Computed values

Within DFT (r2SCAN), Ga substituting for Hg in CsCl-type CaHg [Pm-3m] (1 in 16) is found to have an electronic density of states near the Fermi level (within about 0.4 eV) of 0.562 states/eV per atom.
Within DFT-PBE, zircon-type GdVO4 is found to have a largest local magnetic moment (spin contribution) of 6.829 μB.
Within PBE+D3(BJ), WMoSeS3 [P3m1, trigonal] is found to have a bulk modulus of 63 GPa.
Within DFT-PBE, the (111) NiAg3 surface [Pm-3m, cubic] (11.3 Å film) (remark: doubtful: it includes the strain energy of another functional's geometry) is found to have a surface formation energy of 0.88 J m-2.
Within DFT (r2SCAN), neutral interstitial Pb in PbSiGe2 [P-4m2, tetragonal] (32-atom cell) (remark: doubtful: the cells may differ in a second way, such as a distortion that only some of them made, so their differences needn't come from the stated change) is found to have an electronic density of states near the Fermi level (within about 0.4 eV) of 0.362 states/eV per atom.
beta-HgS was studied in DFT-PBEsol, where its lattice constant a equals 5.889 Å, its mass density equals 7.566 g/cm^3, its mean nearest-neighbour distance equals 2.550 Å and its closest atom–atom distance equals 2.550 Å. Experimentally, HgS (F-43m) has a = 5.82 Å (zincblende) and a density of 7.7 g/cm³ (black, cubic, 298 K).
The neutral Al vacancy (4-fold site) in sillimanite (Al2SiO5) [Pnma, orthorhombic] (32-atom cell, from the pure elements) was studied in DFT-PBEsol, where its energy of formation equals 12.98 eV.
Within PET-MAD-S 1.6 (machine-learned potential), the (110) Ti2TaWN2 surface [P4mm, tetragonal] (4.3 Å film) is found to have a surface formation energy of 1.75 J m-2.
A neutral Mo vacancy (next to 6 Se) in MoSSe [P-6m2] (24-atom cell, from the pure elements) was studied in r2SCAN+rVV10 (remark: doubtful: it includes the strain energy of another functional's geometry), where its energy of formation equals 5.37 eV.
the (001) ordered Zr0.5Ti0.5O2 surface [P2/c, monoclinic] (7.6 Å film) was studied in DFT-PBEsol, where its mean nearest-neighbour distance equals 1.927 Å, its vertical distance between the film's topmost and bottommost nuclei equals 6.077 Å and its closest atom–atom distance equals 1.802 Å.
ThSi2-type BaGe2 was studied in DFT (r2SCAN), where its electronic density of states near the Fermi level (within about 0.2 eV) equals 0.360 states/eV per atom.
The neutral N vacancy in GaAlNAs [P3m1, trigonal] (36-atom cell) was studied in DFT (r2SCAN), where its electronic density of states near the Fermi level (within about 0.4 eV) equals 0.188 states/eV per atom.
A substitutional Nb impurity at the Zr site (site 2 of 3) in LaZr3Si4 [Pm, monoclinic] (under -0.75% of biaxial strain in the (001) plane (on the ordered crystal's own axes), 16.7% Nb) was studied in DFT (r2SCAN), where its electronic density of states near the Fermi level (within about 0.4 eV) equals 0.396 states/eV per atom.
A film, in (110) orientation, of ScVSi4 (about 8 Å thick (on the ordered crystal's own axes), with La for the outermost Sc) was studied in DFT (r2SCAN) (remark: doubtful: the cells may differ in a second way, such as a distortion that only some of them made, so their differences needn't come from the stated change), where its electronic density of states near the Fermi level (within about 0.2 eV) equals 0.407 states/eV per atom, its spin polarisation in the vicinity of the Fermi level equals -8.21 % and its largest local magnetic moment (spin contribution) equals 1.566 μB.
Within DFT (r2SCAN), TiNbGe4 [F222, orthorhombic] is found to have an electronic density of states near the Fermi level (within about 0.2 eV) of 0.314 states/eV per atom.
Within rVV10, a neutral Te vacancy (site 1 of 2) in Zr3Se4Te2 [P3m1] (36-atom cell) is found to have an average outward displacement of the defect's nearest neighbors of 0.068 Å and a largest displacement of a host atom of 0.076 Å.